chromium dinitride (CrN2) (space group P63/mmc, No. 194), (10-12) surface plane, spin-unpolarized / r²SCAN / surface energy: 2.67 J/m²